First-principles data

## Zr2Ag (I4/mmm)
GGA-PBEsol results
ΔEf: -0.12 eV/atom